formula; system; functional; remark; result
β-Si3N4(0001) with 6.0 NH2 and 6.0 NH per nm²; "N atom (bonded to H, and to N of the surface; accepting 2 H bonds from N) of intact adsorbed NH, coverage 0.67 per nm²"; HSE06 ΔSCF on r²SCAN+rVV10 geometries; "its lab check passed, but had no case like this; at best metastable, as a reacted form is lower"; "N 1s core ionization energy (relative to the vacuum level of the surface with no adsorbate, calibrated using one experimental peak) 401.59 eV; N 1s chemical shift referenced to the substrate's own N 1s line 1.15 eV"
α-cristobalite SiO2(101) with 4.9 single silanols per nm²; N atom (bonded to 2 C and Ga) of intact adsorbed Ga(NMe2)3, coverage 0.61 per nm²; PBEsol ΔSCF on r²SCAN+rVV10 geometries; "its lab check passed, but had no case like this; at best metastable, as a reacted form is lower"; N 1s core ionization energy (relative to the vacuum level of the surface with no adsorbate, calibrated using one experimental peak) 403.84 eV